First-principles data

- wurtzite Al0.75Sc0.25N with Y on 8.33% of the cation sites, (0001) film at 0% biaxial strain, one quasi-random Al32Sc12Y4N48 cell, uniform polarization reversal through the layered hexagonal structure: GGA-PBEsol (remark: the same calculation in r2SCAN+rVV10 missed its lab check; real films switch at far lower fields) forward-switching intrinsic E<sub>c</sub>, from the steepest gradient of the energy–polarization path 22.0 MV/cm, E<sub>c</sub>,int from the path's maximum slope, backward direction 20.8 MV/cm
- Pca2₁ Hf<sub>0.5</sub>Zr<sub>0.5</sub>O<sub>2</sub> with 6.25% Si on the cation sites, no applied stress, Hf<sub>15</sub>Zr<sub>15</sub>Si<sub>2</sub>O<sub>64</sub> quasirandom supercell (one configuration), homogeneous reversal via polar-spacer layer interchange: r²SCAN (remark: the same calculation in r2SCAN+rVV10 missed its lab check; another path to the same state is lower; real films switch at far lower fields) forward-switching intrinsic E<sub>c</sub>, from the steepest gradient of the energy–polarization path 9.4 MV/cm, E<sub>c</sub>,int from the path's maximum slope, backward direction 10.8 MV/cm
- Pca2₁ ZrO<sub>2</sub> with 6.25% Sc on cation sites, compensated by vacancies on 1.56% of O sites, film orientation (001), biaxial strain +1%, one Zr<sub>30</sub>Sc<sub>2</sub>O<sub>63</sub> SQS, switching path: uniform, via Pbcm, oxygen through the cation planes: r²SCAN (remark: the same calculation in r2SCAN+rVV10 missed its lab check; real films switch at far lower fields) forward-switching intrinsic E<sub>c</sub>, from the steepest gradient of the energy–polarization path 15.6 MV/cm, E<sub>c</sub>,int from the path's maximum slope, backward direction 15.3 MV/cm
- Pca2₁ ZrO<sub>2</sub> with 6.25% Fe on cation sites, compensated by vacancies on 1.56% of O sites, cell relaxed to zero stress, single Zr<sub>30</sub>Fe<sub>2</sub>O<sub>63</sub> SQS, all units switched together through Pbcm, oxygen penetrating the cation planes: r²SCAN (remark: the same calculation in r2SCAN+rVV10 missed its lab check; real films switch at far lower fields) forward-switching intrinsic E<sub>c</sub>, from the steepest gradient of the energy–polarization path 13.8 MV/cm, E<sub>c</sub>,int from the path's maximum slope, backward direction 13.0 MV/cm
- (Ca, Ti)-codoped w-AlN with Ca on 12.5% and Ti on 12.5% of cation sites, zero pressure, single Al<sub>36</sub>Ca<sub>6</sub>Ti<sub>6</sub>N<sub>48</sub> SQS realization, uniform (no nucleation or domain walls) switching through the layered hexagonal structure: r2SCAN+rVV10 (remark: this method missed its lab check; real films switch at far lower fields) forward-switching intrinsic E<sub>c</sub>, from the steepest gradient of the energy–polarization path 22.5 MV/cm, E<sub>c</sub>,int from the path's maximum slope, backward direction 20.2 MV/cm
- polar orthorhombic (Pca21) HfO2 with Ba on 3.12% of the cation sites and compensating vacancies on 1.56% of the O sites, (001) film at 0% biaxial strain, one quasi-random Hf31BaO63 cell, uniform polarization reversal with the polar and spacer layers swapping roles: LDA (remark: the same calculation in r2SCAN+rVV10 missed its lab check; real films switch at far lower fields) forward-switching intrinsic E<sub>c</sub>, from the steepest gradient of the energy–polarization path 20.4 MV/cm, E<sub>c</sub>,int from the path's maximum slope, backward direction 14.2 MV/cm
- Pca2₁ HfO<sub>2</sub> with In on 12.5% and Ta on 12.5% of the cation sites, no applied stress, Hf<sub>24</sub>In<sub>4</sub>Ta<sub>4</sub>O<sub>64</sub> quasirandom supercell (one configuration), homogeneous reversal via polar-spacer layer interchange: r2SCAN+rVV10 (remark: this method missed its lab check; real films switch at far lower fields) forward-switching intrinsic E<sub>c</sub>, from the steepest gradient of the energy–polarization path 14.7 MV/cm, E<sub>c</sub>,int from the path's maximum slope, backward direction 13.7 MV/cm
- Pca2₁ HfO<sub>2</sub> with 6.25% Ti on the cation sites, (001)-oriented film at -2% epitaxial strain, biaxial, one Hf<sub>30</sub>Ti<sub>2</sub>O<sub>64</sub> special quasirandom structure, uniform switching in which polar layers become spacers and vice versa: r²SCAN (remark: the same calculation in r2SCAN+rVV10 missed its lab check; real films switch at far lower fields) forward-switching intrinsic E<sub>c</sub>, from the steepest gradient of the energy–polarization path 19.8 MV/cm, E<sub>c</sub>,int from the path's maximum slope, backward direction 20.0 MV/cm
- polar orthorhombic (Pca21) HfO2 with In on 6.25% of the cation sites and Nb on 6.25% of the cation sites, stress-free, one quasi-random Hf28In2Nb2O64 cell, uniform polarization reversal with the polar and spacer layers swapping roles: GGA-PBEsol (remark: the same calculation in r2SCAN+rVV10 missed its lab check; real films switch at far lower fields) forward-switching intrinsic E<sub>c</sub>, from the steepest gradient of the energy–polarization path 14.0 MV/cm, E<sub>c</sub>,int from the path's maximum slope, backward direction 14.1 MV/cm
- wurtzite ZnO with 50% Mg on the cation sublattice, uniform switching path through layered-hexagonal, (0001) film, ε<sub>biax</sub> = -1%, one quasirandom Zn<sub>24</sub>Mg<sub>24</sub>O<sub>48</sub> cell: r2SCAN+rVV10 (remark: this method missed its lab check; real films switch at far lower fields) forward-switching intrinsic E<sub>c</sub>, from the steepest gradient of the energy–polarization path 27.1 MV/cm, E<sub>c</sub>,int from the path's maximum slope, backward direction 27.3 MV/cm
- Pca2₁ Hf<sub>0.5</sub>Zr<sub>0.5</sub>O<sub>2</sub> with 6.25% Al on cation sites, compensated by vacancies on 1.56% of O sites, film orientation (001), biaxial strain 0%, one Hf<sub>15</sub>Zr<sub>15</sub>Al<sub>2</sub>O<sub>63</sub> SQS, switching path: uniform, via Pbcm, oxygen through the cation planes: r2SCAN+rVV10 (remark: this method missed its lab check; real films switch at far lower fields) forward-switching intrinsic E<sub>c</sub>, from the steepest gradient of the energy–polarization path 17.9 MV/cm, E<sub>c</sub>,int from the path's maximum slope, backward direction 14.7 MV/cm
- polar orthorhombic (Pca21) HfO2 with La on 3.12% of the cation sites, Al on 3.12% of the cation sites and compensating vacancies on 1.56% of the O sites, stress-free, one quasi-random Hf30LaAlO63 cell, uniform polarization reversal through the tetragonal structure: r2SCAN+rVV10 (remark: this method missed its lab check; the tetragonal structure is distorted; real films switch at far lower fields) forward-switching intrinsic E<sub>c</sub>, from the steepest gradient of the energy–polarization path 15.1 MV/cm, E<sub>c</sub>,int from the path's maximum slope, backward direction 10.0 MV/cm